1. V3GaC2 (space group No. 194): PBEsol minimum optical phonon frequency ω_min at the Γ point (imaginary modes negative) 83.90 cm-1, ρ_ph(300 K) in the ab plane 17.82 μΩ·cm, phonon-limited electrical resistivity ρ_c at 300 K 68.53 μΩ·cm, λ 0.284, mean free path l_e of conduction electrons at 300 K 6.093 nm
2. TaW2N3 (space group P63mc): PBEsol (remark: without LO-TO splitting) highest optical phonon frequency at Γ 736 cm-1
3. NaCd2InS4 (space group No. 121): PET-MAD-S 1.6 (machine-learned potential) isotropic shear modulus μ (Hill approximation) 11.93 GPa, E_VRH 33.07 GPa, stiffness matrix element C11 61.61 GPa, stiffness matrix element C12 43.76 GPa, stiffness matrix element C13 44.84 GPa, stiffness matrix element C33 50.58 GPa
4. Sr3CaO4 (space group Cmmm): PET-MAD-S 1.6 (machine-learned potential) (remark: without LO-TO splitting) highest optical phonon frequency at Γ 455 cm-1
5. Be3ZnSe4 (space group No. 215): vdW-DF3-opt1 cell volume per atom 18.4 Å³ per atom
6. MgAg2SiSe4 (space group No. 31): r2SCAN (remark: without LO-TO splitting) highest optical phonon frequency at Γ 428 cm-1
7. AlN (space group Fm-3m), -1.2% biaxial strain in the (001) plane: AM05 minimum optical phonon frequency ω_min at the Γ point (imaginary modes negative) 423.4 cm-1, mean clamped-ion dielectric constant 5.109, n_∞ (orientational average) 2.260, double refraction (n_e − n_o) 0.023; vs expt.: unstrained AlN (P63mc): electronic permittivity 4.6; unstrained AlN (wurtzite, P63mc): refractive index 2.25 (at 400 nm)
8. HfNbCAl (space group No. 186): MS2 D(E) averaged from about 0.2 eV below to about 0.2 eV above E_F 0.291 states/eV per atom
9. CuHg2GaSe4 (space group No. 121): MVS calculated smallest valence-to-conduction band gap at the same k-point 0.669 eV
10. Nb3S5Se (space group P3m1): rVV10 D(E) averaged from about 0.2 eV below to about 0.2 eV above E_F 0.998 states/eV per atom, isotropic shear modulus μ (Hill approximation) 25.11 GPa, E_VRH 64.63 GPa, stiffness matrix element C11 161.8 GPa, stiffness matrix element C12 58.74 GPa, stiffness matrix element C13 11.95 GPa
11. HfTiCu (space group No. 129): vdW-DF2 cell volume per atom 18.0 Å³ per atom
12. W2TiMoSe8 (space group No. 25), +2.25% shear strain between [010] and [100]: HSEsol+SOC D(E) averaged from about 0.4 eV below to about 0.4 eV above E_F 0.199 states/eV per atom